| Compound | Symmetry | System | Method | Remark | Highest phonon wavenumber at q = 0 (without LO–TO splitting) [cm^-1] |
|---|---|---|---|---|---|
| Al₃ScO₆ | Cm, No. 8 | - | PBEsol | without LO-TO splitting | 791 |
| Sr2OCl2 | Cmmm | - | LDA | without LO-TO splitting | 461 |
| InScN₂ | P3m1, No. 156 | +1.5% biaxial strain parallel to (0001) | PBEsol | without LO-TO splitting | 545 |
| TaSbO5 | Pm | - | PBEsol | without LO-TO splitting | 884 |
| Al₂Ga₆PAs₇ | P3m1, No. 156 | - | GFN1-xTB (tight binding) | without LO-TO splitting | 398 |
| Mg₂AsBr | R3m, No. 160 | - | vdW-DF-cx | without LO-TO splitting | 333 |
| GeSi₉ | Imm2, No. 44 | - | GFN1-xTB (tight binding) | without LO-TO splitting | 441 |
| LiInTe₂ (lithium indium telluride) | P3m1, No. 156 | +0.75% biaxial strain parallel to (0001) | PET-MAD-S 1.6 (machine-learned potential) | without LO-TO splitting | 364 |
| GaInSSe | P6̄m2, No. 187 | - | PET-OMat-S+D3(BJ) (machine-learned potential) | without LO-TO splitting | 316 |
| SnMg₃O₄ | Pm3̄m, No. 221 | - | PBE | without LO-TO splitting | 366 |
| LaAgO3 | R-3c | started as R-3c | SevenNet-l3i5 (machine-learned potential) | without LO-TO splitting | 484 |
| Al₂In₄N₃As₃ | Cm, No. 8 | - | SevenNet-l3i5 (machine-learned potential) | without LO-TO splitting | 592 |